First-principles data

r2SCAN+rVV10 gives a bilayer of PtSSe (Se-Pt-S from the bottom) on GaS with its upper layer shifted 7/12 of the cell's long diagonal from AbbA AbC stacking (sites lettered from the bottom, anions in capitals, strained to a common lattice, AbbA BcA is at 1/3) (remark: not checked against measurements) a stacking energy ΔE referenced to AbbA BcA of 3.45 meV per unit cell, an interlayer separation measured between the facing planes of atoms of 3.256 Å and a potential step (top vacuum minus bottom vacuum) of -798.9 mV.